Calculated properties

PBEsol run on AuLi4 in I4/m finished: compression modulus = 31 GPa
PET-OMat-S (machine-learned potential) run on Ce2Cu2AlGa5 in Amm2 finished: compression modulus = 75 GPa
MACE-MPA-0+D3(BJ) (machine-learned potential) run on Sn2PtS3Se3 in P3m1 finished: compression modulus = 41 GPa
r2SCAN run on Ba2NiCu3Si2 in P3m1 finished: compression modulus = 68 GPa
PET-OMat-S (machine-learned potential) run on KBe4As3 in P4/mmm finished: compression modulus = 45 GPa
PET-OMat-S (machine-learned potential) run on RbNaBa2P2 in P-4m2 finished: compression modulus = 26 GPa
PBEsol run on YSc2AlN4 in Cm finished: compression modulus = 184 GPa
PET-OMat-S (machine-learned potential) run on Cu2SnSb in P-6m2 finished: compression modulus = 74 GPa
SevenNet-0 (machine-learned potential) run on Fe3Pt2PdNi6 in Pmm2 finished: compression modulus = 156 GPa
MACE-MPA-0 (machine-learned potential) run on Fe3Co3Pd4 in P3m1 finished: compression modulus = 152 GPa
PBEsol run on NbCo2Cu in I4/mmm finished: compression modulus = 232 GPa
MACE-MPA-0 (machine-learned potential) run on ScPdNiGa in F-43m finished: compression modulus = 129 GPa
MEAM (force field) run on Ti7Ni6 in R-3m finished: compression modulus = 144 GPa
PET-OMat-S (machine-learned potential) run on Sr2AgTl in P21/m (remark: doubtful: it relaxed to a cell whose proportions differ from the given one's by over 8%) finished: compression modulus = 25 GPa
PBEsol run on CdHg2ZnTe4 in P-4m2 finished: compression modulus = 43 GPa
PET-OMAD-S (machine-learned potential) run on ZnInAsTe in R3m finished: compression modulus = 50 GPa